r2SCAN run on Ga3YTe4 (I422, tetragonal) finished: a-axis length = 7.906 Å, c-axis length = 6.914 Å, density = 6.214 g/cm³, mean nearest-neighbour distance = 2.897 Å
PBE run on Nb2SiC (P4/mmm, tetragonal) finished: a-axis length = 3.420 Å, c-axis length = 4.847 Å, density = 6.616 g/cm³, mean nearest-neighbour distance = 2.418 Å, minimum first-shell coordination distance d_min of Nb = 2.418 Å, maximum first-shell bond length around niobium = 2.424 Å
PBEsol run on MgZnO2 (Pmc21), -2% uniaxial strain along [100] finished: a-axis length = 3.205 Å, b = 5.654 Å, c-axis length = 5.192 Å, density = 4.296 g/cm³, mean nearest-neighbour distance = 1.963 Å, minimum first-shell coordination distance d_min of O = 1.957 Å
PBEsol run on BaCaTi2O6 (Imm2), +1% biaxial strain in the (001) plane finished: a-axis length = 5.615 Å, b = 7.880 Å, c-axis length = 5.609 Å, density = 4.939 g/cm³, mean nearest-neighbour distance = 2.024 Å, minimum first-shell coordination distance d_min of O = 1.864 Å